Computed values

We ran DFT (PBEsol) on randomly distributed Ga_Mo substitutional defects in Mo (molybdenum) (Im-3m) (3.0 per 100 lattice sites) and found that its typical Ga–Ga nearest-neighbor distance is 5.30 angstrom, its typical interatomic distance from gallium to the closest molybdenum atom is 2.72 angstrom and its typical Mo–Mo nearest-neighbor distance is 2.68 angstrom.
When an H atom (neighbours Ga at 1.55 Å (which has 3 O); nearest O at 2.37 and 2.57 Å) at interstitial H (charge -1; as H on metal; nearest metals Ga at 1.5 Å, Ga at 2.5 Å, Ga at 2.8 Å, Ga at 3.0 Å and Ga at 3.1 Å) in amorphous Ga-Zn oxide (Ga:Zn = 2:1) is calculated with DFT (r2SCAN) (remark: such values missed their lab check, which had only other elements; a learned potential made the glass; usually not the lowest form at this charge), the ²H C_Q is 0.081 MHz and the asymmetry η_Q of the quadrupole coupling tensor is 0.04.
We ran DFT (PBEsol) on the band of the antisymmetric deformation of CH3 bonded to C (the higher in wavenumber of 2 such; 3 modes per cell) at the reacting site after the step ZnEt2 → ZnEt* + Et* on Ru(0001) surface with a (2×2) overlayer of O in hcp hollows at 0.25 ML coverage (1.0 nm² cell) (remark: not checked against measurements; the product may have lower forms) and found that its IR band intensity per simulation cell (electric field along the surface normal) is 0.7 km/mol.
When I41/amd TiO2 (anatase) as a freestanding (101) slab 6 cation layers thick (2×1 cell, bare, doped with 1 Ba for Ti and 1 O vacancy per 39 Å² cell, dopants in the second cation layer) is calculated with r²SCAN+rVV10 (remark: this method missed its lab check), the segregation energy of Ba from the film's middle, negative if favorable is -0.474 eV per Ba.
When a Ge dangling bond (backed by three Si) with added Cl near the interface of SiO2 on relaxed Si0.75Ge0.25(001) (0.6 Å into the Si0.75Ge0.25 from interface 2) is calculated with TASK (remark: one site in one model; one charge is only metastable; a lower structure may be missing; the same calculation in HSE06 missed its lab check), the E(+2/0) − E_V, with E_V of Si0.75Ge0.25 is -1.29 eV.
When Sn migration by the vacancy mechanism in HfC (Fm-3m) (on C's site, paired with a vacancy of C) is calculated with DFT (r2SCAN) (remark: this method missed its lab check), the activation energy of diffusion at a fixed vacancy concentration is 3.48 eV.
We ran DFT (r2SCAN) on NbN (Fm-3m) (in shear on (111) along [-1-12], other stresses relaxed) (remark: in r2SCAN the structure is unstable, or nearly so, even before it's strained) and found that its separation of the niobium–nitrogen neighbours most extended by the load when sheared to 0% strain is 2.206 angstrom, its separation of the niobium–nitrogen neighbours most extended by the load when sheared to 1.4% strain is 2.213 angstrom, its separation of the niobium–nitrogen neighbours most extended by the load when sheared to 3.5% strain is 2.225 angstrom, its separation of the niobium–nitrogen neighbours most extended by the load when sheared to 7% strain is 2.251 angstrom, its separation of the niobium–nitrogen neighbours most extended by the load when sheared to 10.5% strain is 2.281 angstrom and its separation of the niobium–nitrogen neighbours most extended by the load when sheared to 14% strain is 2.316 angstrom.
When the reaction SiH3CH3* → SiH2CH3* + H* on Si-terminated C54-TiSi2(111) precovered with 15.4 F per nm² (1.36 nm² cell) is calculated with rev-vdW-DF2 (remark: this method missed its lab check on clean surfaces' barriers; the surface itself rearranges; the layer rearranges into a lower form than its reference; the layer has a lower arrangement that the search missed; counts from the reactant's rearranged layer; the top may be too high, as its layer is in a higher form than the reactant's; may include a further rebuilding of the surface), the activation energy from the adsorbed reactant is 2.00 eV.
We ran DFT (r2SCAN) on an O atom (bonded to 4 In and 1 Zn; 2.33 Å from the defect) at an O vacancy holding one H (charge -1; as H on metal; the missing O was bonded to 3 In; nearest metals In at 1.7 Å, In at 2.3 Å, In at 2.5 Å, In at 3.0 Å and In at 3.0 Å) in amorphous In-Zn-O with In:Zn = 2:1 (remark: not checked against measurements; a learned potential made the glass; the structure isn't a minimum in HSE06; it may ionize in a larger cell; metals trap two of the electrons, and in HSE06 such forms are almost never as stable as charge +1; without the cell's charged background, about 0.2 eV higher per unit of positive charge; with the core hole its sign may differ) and found that its O 1s binding energy shift without final-state effects, relative to the O average in the defect-free film is 0.29 eV and its O 1s BE shift (initial state only, same atom, defective minus pristine) is 0.22 eV.
We ran B2GP-PLYP-D3(BJ)//ωB97X-D3(BJ) on the gas-phase dissociation Hf(allyl)(NMe2)3 → Hf(NMe2)3 + allyl (remark: not checked against measurements) and found that its D_0 is 3.06 eV.
When a surface Ir atom (bonded to 9 Ir, and to Cl of the adsorbate; 1.2 Å below the adsorbate-free surface's top heavy atom; one of 2 alike) beside reacted NbCl5 (split into Cl4Nb (on Ir and O) and Cl (on Ir)) on Ir(111), with a quarter layer of O in fcc hollows (2×2) (coverage 0.98 per nm²) is calculated with r²SCAN+rVV10 (remark: other products may be lower), the minimum Ir–Ir bond length is 2.67 angstrom, the largest bond length d(Ir–Ir) is 2.76 angstrom and the Ir(surface)-Cl(adsorbate) bond distance is 2.29 angstrom.
We ran DFT (r2SCAN) on Ir on Zn's site in wurtzite ZnO (P63mc) (net spin 1 μB at charge +2 and 2 μB at charge +1) (remark: such values missed their lab check) and found that its relaxation energy in charge state +2, from the equilibrium geometry of charge state +1 is 0.89 eV, its Huang–Rhys factor in charge state +2, starting from the geometry of charge state +1 is 32, its effective vibrational quantum ħΩ at charge +2 along the generalized coordinate Q between charge states +2 and +1 is 24 meV and its effective vibrational quantum ħΩ at charge +1 along the generalized coordinate Q between charge states +2 and +1 is 22 meV.
When the calcium–hydrogen complex (Ca_{Ga}–H_{i}) in monoclinic gallia (charge +1, spin 1/2, on the Ga site with 6 O at a mean 2.00 Å, about C1 symmetry, nucleus: H with 1 O at 1.00 Å, part of the defect, 4.24 Å from the atom with the most spin) is calculated with hybrid DFT (HSE06), the ¹H principal hyperfine coupling constant (smallest in magnitude) is -0.84 MHz, the ¹H hyperfine parameter A_2 (principal values ordered by magnitude) is -0.92 MHz and the largest-magnitude principal value of the ¹H hyperfine tensor is 1.76 MHz.
We ran transition-state theory with Eckart tunneling on r²SCAN-D4//ωB97X-D3(BJ) on the protonolysis reaction VOCl3(g) + HI(g) → VOCl2I(g) + HCl(g) (remark: the same calculation in ωB97M-V missed its lab check on rates) and found that its log10(k_∞/cm³ molecule⁻¹ s⁻¹) at 100 °C is -20.9, its log10(k_∞/cm³ molecule⁻¹ s⁻¹) at 200 °C is -19.2, its log10(k_∞/cm³ molecule⁻¹ s⁻¹) at 300 °C is -18.1 and its log10(k_∞/cm³ molecule⁻¹ s⁻¹) at 400 °C is -17.2.
We ran hybrid DFT (HSE06) on interstitial C atom in the vicinity of the a-HfO2/a-InGaZn4O7 interface (0.4 Å into the amorphous HfO2 from interface 2, bonded to 3 O at charge +4, bonded to 2 O + 1 Zn at charge +2, Fermi level at the VBM of amorphous InGaZn4O7, against graphite) (remark: one site in one model; not converged with the cell's size; not checked against measurements) and found that its E_f (q = +3) is -5.28 eV.
When vacancy-compensated layered hexagonal AlN (buckling fixed at zero, 6.25 cation% Mg, 2.08% of N sites vacant) (stress-free, one quasi-random Al45Mg3N47 cell) is calculated with DFT (PBEsol) (remark: not checked against measurements), the lattice parameter a is 3.326 angstrom and the lattice parameter c is 4.143 angstrom.
We ran RPBE//rev-vdW-DF2 on the reaction TaHCp2* → TaCp2* + H* on N-terminated ε-TaN(10-11) (remark: this method puts whole depositions too far uphill; an adsorbate's ring lies on the surface, and has nearly left its metal) and found that its reaction energy with each species adsorbed separately is -0.61 eV.
When a CuInP2S6-type CuAlP2S6 monolayer (in a form with the mobile ion in the middle plane, moved towards the phosphorus, on the polar form's lattice) is calculated with DFT (r2SCAN) (remark: not checked against measurements), the energy relative to the polar phase is 213.83 meV per 10-atom cell.
We ran r²SCAN ΔSCF on r²SCAN+rVV10 geometries on a surface Al atom (bonded to 3 O, and to Cl of the adsorbate; 0.4 Å above the adsorbate-free surface's top heavy atom; Al-O 1.71 to 1.81 Å, Al-adsorbate Cl 2.23 Å) beside intact adsorbed SnCl4 on bare α-Al2O3(0001) (coverage 0.73 per nm²) (remark: its lab check passed, but had no case like this; partly dissociated, with a bond stretched by over 18%; at best metastable, as a reacted form is lower) and found that its Al 2p3/2 CLS relative to the substrate component is 0.15 eV, its initial-state contribution to the Al 2p3/2 core-level shift relative to the substrate peak is -0.07 eV and its final-state relaxation term in BE(Al 2p3/2) − BE(substrate Al 2p3/2) is 0.22 eV.
When RuCpEt(CO)2 adsorbed on bare β-Mo2N(001) (coverage 0.69 per nm², intact) is calculated with r²SCAN+rVV10 (remark: partly dissociated, with a bond stretched by over 18%; the surface is metastable, as it has a lower form), the largest adsorption-induced change in C-O bond length is 0.177 angstrom and the largest adsorption-induced change in C-H bond length is 0.072 angstrom.
We ran r²SCAN with semicore states on an In atom (bonded to 6 O at 2.07 to 2.30 Å) in amorphous mixed oxide of indium, gallium and zinc in the atomic proportions 10:1:1 (defect-free, quenched sample 6) (remark: such values missed their lab check, which had only other elements; a learned potential made the glass) and found that its QCC C_Q for In-115 is -227 MHz.
We ran DFT (r2SCAN) on substitutional gallium on an titanium site in a-Ti47N33O20 (mean over sites) (remark: a learned potential made the glass) and found that its net Bader charge of Ga is 1.17 e, its QTAIM atomic volume of Ga is 10.3 Å3, its on-site magnetic moment of Ga is 0 μB and its distance between Ga and the closest atom is 1.96 angstrom.
We ran DD-RSH-CAM on niobium incorporated on the scandium sublattice in ScAl7N8 (Cm) (an ordered alloy) and found that its ZPL for capture of a valence-band hole (initial charge state +1) is 3.51 eV, its d_FC (hole capture, initial charge state +1) is 0.83 eV, its mean phonon energy ħω for hole capture at q = +1 is 89 meV, its lower bound on the Huang–Rhys factor S for hole capture in charge state +1 is 9.3, its classical barrier for nonradiative hole capture in charge state +1 is 2.15 eV and its luminescence peak if a centre of charge +1 captures a hole radiatively is 2.68 eV.
When Mg on In's site next to P on In's site in zinc-blende InP (F-43m) (charge +1, atom: In with 4 P at 2.54 to 2.67 Å, 4.1 Å from the defect) is calculated with r²SCAN ΔSCF (remark: such values missed their lab check, which had only other elements; one k-point can split like atoms by about 0.3 eV), the In 3d XPS chemical shift relative to the defect-free host is 0.40 eV, the initial-state In 3d binding-energy shift with respect to the pristine crystal is 0.41 eV and the final-state relaxation contribution to the In 3d BE shift from the perfect-lattice value is -0.01 eV.